First-principles data

* BiSb5SeTe8 [Cm]: r2SCAN+rVV10 (remark: doubtful) me* 0.16 mₑ
* PtIr (100) [P4/nmm], 6.8 Å thick: vdW-DF3-opt2 computed bandgap 0.0 eV